Formula, Symmetry, Case, Theory, Conduction-band effective mass [mₑ]
laffittite (AgAsHgS₃), -, (001) in-plane biaxial strain of -1%, mBJ, 0.59
monoclinic Mo₃S₄Se₄W, Cm, "uniaxially strained by +4.5% along [001], zero transverse strain", GFN1-xTB (tight binding), 0.85
cubic N₄Sn₃, I-43d, -, PBE, 0.23
KBaI3, R-3, -, PBE, 0.35